crystal & space group & case & theory & remark & result \\
\hline
β-Si$_3$N$_4$(0001) (OH: 6.0 nm⁻², NH: 6.0 nm⁻²) & - & band of the bend of NH bonded to two Si (mixed with the torsion of OH bonded to Si; the lower in wavenumber of 2 such; 2 modes per cell) at the reacting site before the step O-H* + HfCl4 → O-HfCl3* + HCl, computational cell 1.5 nm² in area & GGA-PBEsol & such values missed their lab check in r2SCAN+rVV10 & harmonic band position averaged over modes with intensities as weights 854 1/cm \\
Al(iPr-amd)(C2H5) adsorbed on Al/Cu-terminated θ-CuAl2(101) & - & iPr-amd: N,N'-diisopropylacetamidinate & r2SCAN+rVV10//rev-vdW-DF2 & the same calculation in rev-vdW-DF2 missed its lab check & formation energy w.r.t. Al(s) + CH$_4$(g) + NH$_3$(g) + H$_2$(g) 6.40 eV \\
(101) surface of α-cristobalite SiO$_2$ with 4.9 Q³ silanols/nm² & - & band of the O-H stretch of weakly hydrogen-bonded OH bonded to Si (the lower in wavenumber of 2 such; 2 modes per cell) at the reacting site before the step O-H* + SiMe3(OMe) → O-SiMe2(OMe)* + CH4, computational cell 1.6 nm² in area & rev-vdW-DF2 & not checked against measurements & infrared intensity I$_⊥$ (per cell, field perpendicular to the surface plane) 33 km/mol \\
reaction HF* → F* + H* on Al-terminated Al$_3$Ta(110) precovered with 17.2 F per nm² & - & slab area 1.4 × 10⁻¹⁴ cm² per cell & r2SCAN+rVV10//rev-vdW-DF2 & the same calculation in rev-vdW-DF2 missed its lab check on clean surfaces' barriers; the layer has a lower arrangement that the search missed; the surface itself rearranges; counts from the reactant's rearranged layer; the top may be too high, as its layer is in a higher form than the reactant's; may include a further rebuilding of the surface; the layer is metastable & apparent activation barrier, referenced to the gas-phase reactant 0.60 eV \\
(0001) surface of LaF$_3$ & - & ligand transfer F* + SiBr(CH3)3 → Br* + SiF(CH3)3, which hands Br to a top La atom (originally bonded to 9 F), periodic surface cell, 1.33 nm² in area & rev-vdW-DF2//r2SCAN+rVV10 & r2SCAN+rVV10 missed its lab check on barriers & intrinsic activation energy (relative to the adsorbed reactant) 0.77 eV; E$_{TS}$ relative to the separated reactants 0.27 eV; reverse barrier from the adsorbed products 0.40 eV \\
amorphous 5:1:3 indium-gallium-zinc oxide & - & O atom (bonded to 2 In and 2 Zn; 3.09 Å from the defect) at interstitial H (charge -1; as H on metal; nearest metals In at 1.8 Å, In at 1.9 Å, Zn at 2.7 Å, Zn at 3.4 Å and In at 3.4 Å) & r2SCAN meta-GGA & not checked against measurements; a learned potential made the glass; usually not the lowest form at this charge; includes a lasting rearrangement of the glass; without the cell's charged background, about 0.2 eV higher per unit of positive charge; with the core hole its sign may differ & initial-state contribution to the O 1s binding energy shift from the average over O atoms in the defect-free film -0.19 eV; initial-state ΔBE(O 1s) vs. the same atom without the defect -0.14 eV \\
amorphous 4:1:1 indium-gallium-zinc oxide & - & In atom (bonded to 5 O; 3.29 Å from the defect) at interstitial H (charge +1; as a hydroxyl; nearest metals In at 2.5 Å, In at 2.6 Å, In at 2.6 Å, In at 2.7 Å and Ga at 2.8 Å) & r2SCAN meta-GGA & such values missed their lab check, which had only other elements; a learned potential made the glass & quadrupole coupling constant C_Q of ¹¹⁵In 185 MHz; asymmetry parameter η of the electric field gradient tensor 0.77 \\
zincblende gallium monophosphide & F-43m, #216 & platinum-for-gallium substitution ($\mathrm{Pt_{Ga}}$), charge +1, spin 1, about Cs symmetry, nucleus: Ga with 4 P at 2.35 to 2.38 Å, 3.9 Å from the atom with the most spin & r2SCAN on HSE06 geometries & the ground state is unsure; the isotropic part lacks core polarization; in a test radical the isotropic part was over 25% off the all-electron value & Fermi contact term for ⁶⁹Ga 35.3 MHz; b(⁶⁹Ga) (axial hf term, A∥ = a + 2b) 3.97 MHz \\
wurtzite ZnO doped with Ga (8.33% of cation sites), charge-compensated by cation vacancies (4.17% of cation sites) & - & cell relaxed to zero stress, single Zn$_{42}$Ga$_4$O$_{48}$ SQS, all units switched together via the layered hexagonal phase & GGA-PBEsol & the same calculation in r2SCAN+rVV10 missed its lab check; real films switch at far lower fields & theoretical intrinsic coercivity from the steepest slope of the polarization-reversal path, forward 16.8 MV/cm; E$_c$ (intrinsic, max. path slope, backward) 15.6 MV/cm \\
Sr,W-codoped polar orthorhombic ZrO$_2$ (Pca2₁) with 6.25% Sr and 6.25% W on the cation sites & - & no applied stress, one SQS realization with cell contents Zr$_{28}$Sr$_2$W$_2$O$_{64}$ & r2SCAN meta-GGA & - & direction-averaged clamped-strain static permittivity 31.3; κ along the long axis a (static, fixed strain) 23.4; constant-strain static dielectric constant, b-axis component 33.8; static k value along the polar c axis at fixed strain 36.7 \\
HfF4(-111) & - & reaction Hf* + 4 F* + 4 Sn(acac)2(g) → Hf vacancy + Hf(acac)4(g) + 4 SnF(acac)(g) at a top Hf atom (originally bonded to 6 F), 1.78 nm² cell & rev-vdW-DF2//r2SCAN+rVV10 & r2SCAN+rVV10 missed its lab check on which materials etch & overall energy of reaction per atom etched 1.65 eV \\
monoclinic tungstia & P2$_1$/c, #14 & interstitial magnesium ($\mathrm{Mg_{i}}$) & HSE06 hybrid DFT & a lower state may be missing; a less sure level; the host's gap is unsure; this method missed its lab check & double donor level (2+/+) below E$_c$ 0.16 eV \\
rhombohedral dibismuth triselenide & R-3m, #166 & phosphorus-for-selenium substitution ($\mathrm{P_{Se}}$), 6c Wyckoff site, 3 Bi neighbors, mean distance 2.85 Å & DD-RSH-CAM & spin-orbit coupling matters here, and is left out; a charge may not be stable; an unsure finite-size correction; this method missed its lab check & transition level (5+/−) above E$_v$ 0.21 eV; transition level (5+/−) below E$_c$ 0.54 eV \\
bare (111)-oriented palladium surface & - & C atom (bonded to O and Mo; one of 3 alike) of intact adsorbed Mo(CO)6, adsorption density 0.95 nm⁻² & PBEsol ΔSCF on r2SCAN+rVV10 geometries & not checked against measurements; at best metastable, as a reacted form is lower & C 1s core-level shift (work function of the adsorbate-free surface added) with respect to C bound to O and Mo in gaseous molybdenum hexacarbonyl -2.20 eV \\
a regular Si-N bond near the interface of Si4O5N2 on Si(001) & - & 0.9 Å into the Si from interface 1, total charge 0, reaction: Si-N + H2 → Si-H + H-N & HSE06 + transition-state theory with a kT/h prefactor & one path at one site in one model; not checked against measurements & log₁₀ of the forward reaction rate (s⁻¹) including zero-point energy at 125 °C -4.4; log₁₀ of the forward reaction rate (s⁻¹) including zero-point energy at 400 °C 2.9; log10 k_−1 (k_−1 in s⁻¹, reverse step, ZPE-corrected) at 125 °C -13.7; log10 k_−1 (k_−1 in s⁻¹, reverse step, ZPE-corrected) at 400 °C -2.6 \\
acid hydrolysis reaction of SiF$_3$-OGa(OH)$_2$(H$_2$O) with H$_3$O⁺ (aqueous Si–O cleavage, Ga silicate cluster model) & - & associative attack at 1 molar etchant, with 3 more water molecules included explicitly & ωB97M-V/SMD//B3LYP-D4 & this method missed its lab check; the metal has fewer neighbors than in many solids, so may react far more easily than its film; the metal may hold too few waters; forms with a further bridge, which can be much lower, were left out & gas-phase electronic contribution to ΔG‡ at 25 °C 115.4 kJ/mol; solvation part of ΔG$_{act}$ (continuum model, T = 25 °C) -72.8 kJ/mol; ZPE contribution to ΔG‡ at 25 °C -9.0 kJ/mol; finite-temperature enthalpy correction to the Gibbs free energy barrier (without ZPVE) at 25 °C -1.8 kJ/mol; entropy term (-TΔS) of the free energy barrier at 25 °C 2.7 kJ/mol \\